First-principles data

When a Ge antisite on the Sn site in orthorhombic Mg2SnGeN4 [Pmn2_1] (assuming phase equilibrium with the bulk decomposition products) is calculated with r²SCAN with HSE06 band edges, the formation energy with the Fermi level at midgap is 0.38 eV.
We ran r²SCAN on the (102) surface of PtSe [P42/mmc] (ending in half a plane of Pt over PtSe2) and found that its work function Φ is 5.17 eV.
When interstitial Cr (Cr_i) diffusion in hexagonal Si3N4 [P6_3/m] (β-phase, +1 charge state, unpaired electrons: 5) is calculated with HSE, the migration barrier Em in the [0 0 1] direction is 0.11 eV.
We ran r²SCAN with HSE06 band edges on Ge vacancy in Ir4Ge5 [P-4c2] (site 8j at 0.2 0.34 0.44, in the growth that favours it most) (remark: further charges may be stable; The perfect crystal gains by a distortion that a defect or a carrier set off in another calculation, so it is probably unstable at 0 K, and these numbers are for the undistorted form) and found that its formation energy (charge -4, Fermi level at VBM) is 2.02 eV.
When a Ga antisite on the Al site in rhombohedral GaAl3O6 [R-3] (6c site (0, 0, 0.43), most favorable growth conditions for this defect) is calculated with r²SCAN with HSE06 band edges, the formation energy with the Fermi level at midgap is 0.14 eV.
When an O antisite on the F site in triclinic SbOF3 [P-1] (lattice site 2i, frac. coords [0.23, 0.56, 0.52]) is calculated with r²SCAN+rVV10 with HSE06 band edges (remark: further charges may be stable), the emission bandwidth at room temperature for electron capture by a center of charge 0 is 0.78 eV.
We ran r²SCAN with HSE06 band edges on P vacancy in GaAl3P4 [P-43m] (remark: further charges may be stable) and found that its luminescence band width at room temperature for capture of a hole by the defect with charge 0 is 0.42 eV.
When interstitial Na in RbNa2BO3 [Pmmn] (in the growth that favours it most) is calculated with r²SCAN with HSE06 band edges, the formation energy with the Fermi level at midgap is 1.13 eV.
When the orthorhombic V5Ge(010) surface [Cmmm] (VGe termination above V) is calculated with r²SCAN, the work function Φ is 3.90 eV.
When the Si vacancy in triclinic Ca2TiSnSi2O10 [P-1] is calculated with HSE (remark: further charges may be stable), the (-/4-) thermodynamic transition level above the valence band edge is 2.78 eV and the (-/4-) thermodynamic transition level below the conduction band edge is 2.27 eV.
When the F vacancy in orthorhombic Ba2Y(CO3)2F3 [Pbcn] (4c site (0, 0.1, 0.25), most favorable growth conditions for this defect) is calculated with r²SCAN with HSE06 band edges (remark: further charges may be stable), the formation energy (charge +1, Fermi level at VBM) is -2.68 eV, the formation energy (charge 0, Fermi level at VBM) is 2.61 eV and the formation energy (charge -1, Fermi level at VBM) is 8.52 eV.
When Ni migration by the interstitial mechanism in HfO2 (monoclinic, charge +2) is calculated with r²SCAN (remark: At the highest saddle the closed shell isn't the lowest electronic state; If the spin changes on the way, to 2 unpaired electrons, the barrier in r2SCAN could be as low as 3.27 eV; If the spin changes on the way, to 2 unpaired electrons, the barrier in HSE06 could be as low as 3.10 eV; this method missed its lab check), the (1 0 0) in-plane migration barrier is 3.84 eV.
We ran r²SCAN on the hexagonal Ca2CuZn2P3(0001) surface [P6_3/mmc] (Zn termination above P, from the bulk band edges) and found that its E_vac − E_CBM is 3.42 eV.
When C on Al's site next to Zn on Al's site in alpha-Al2O3 [R-3c] is calculated with HSE, the pair binding energy (positive = bound) for C_Al[2+] + Zn_Al[+] -> (C_Al–Zn_Al)[3+] is 0.48 eV, the pair binding energy (positive = bound) for C_Al[2+] + Zn_Al[0] -> (C_Al–Zn_Al)[2+] is 0.83 eV, the pair binding energy (positive = bound) for C_Al[+] + Zn_Al[0] -> (C_Al–Zn_Al)[+] is 0.88 eV, the pair binding energy (positive = bound) for C_Al[+] + Zn_Al[-] -> (C_Al–Zn_Al)[0] is 0.81 eV, the pair binding energy (positive = bound) for C_Al[0] + Zn_Al[-] -> (C_Al–Zn_Al)[-] is 0.37 eV and the pair binding energy (positive = bound) for C_Al[-] + Zn_Al[-] -> (C_Al–Zn_Al)[2-] is -0.04 eV.
When a random alloy of SrW0.35Mo0.65O4 [I41/a] is calculated with r²SCAN, the average W–O bond length is 1.79 angstrom and the average Mo–O bond length is 1.77 angstrom.
We ran r²SCAN+rVV10 with HSE06 band edges on a F atom occupying a Se lattice site in hexagonal WMoSe4 [P-6m2] (Wyckoff position 2g (0, 0, 0.37), chemical potential limit giving the lowest defect formation energy) and found that its formation energy with the Fermi level at midgap is 1.67 eV.
When a Mg atom occupying a Tb lattice site in tetragonal TbPO4 [I4_1/amd] is calculated with DD-RSH-CAM (remark: further charges may be stable; 4f levels left out), the acceptor ionization energy (0/-) is 2.00 eV and the (0/-) thermodynamic transition level below the conduction band edge is 8.00 eV.
We ran r²SCAN with HSE06 band edges on a Cl atom occupying an O lattice site in rhombohedral Sr3WO6 [R-3] (18f lattice site located at 0.03, 0.18, 0.41) (remark: further charges may be stable) and found that its luminescence band width at room temperature for capture of a hole by the defect with charge 0 is 0.69 eV.
When the neutral Ge vacancy in monoclinic Sc2GeO5 [C2/c] (Wyckoff site 8f, x = 0.17, y = 0.39, z = 0.54, Ge-rich chemical potential) is calculated with r²SCAN, the energy of formation is 9.60 eV.
When C on O's site in CdGaON [Pca21] is calculated with HSE, the (4+/2+) thermodynamic transition level above the valence band edge is 0.45 eV and the (4+/2+) thermodynamic transition level below the conduction band edge is 1.21 eV.
When the fergusonite YNbO4(110) surface (YO termination above O) is calculated with r²SCAN, the directionally averaged tensile surface stress is 1.4 N/m.
When the neutral Mg vacancy in normal spinel Mg2SnO4 [Fd-3m] (Mg-rich growth conditions) is calculated with r²SCAN, the energy of formation is 10.25 eV.
We ran r²SCAN on the (010) surface of Mn4Al11 [P-1] (ending in half a plane of Al over Al and Mn) and found that its directionally averaged tensile surface stress is 0.0 N/m.
When the vanadium vacancy in columbite-type MgV2O6 (growth conditions giving the lowest defect formation energy) is calculated with r²SCAN with HSE06 band edges, the formation energy (charge +1, Fermi level at VBM) is 5.15 eV, the formation energy (charge 0, Fermi level at VBM) is 5.97 eV, the formation energy (charge -1, Fermi level at VBM) is 8.06 eV, the formation energy (charge -2, Fermi level at VBM) is 10.36 eV, the formation energy (charge -4, Fermi level at VBM) is 15.58 eV and the formation energy (charge -5, Fermi level at VBM) is 19.24 eV.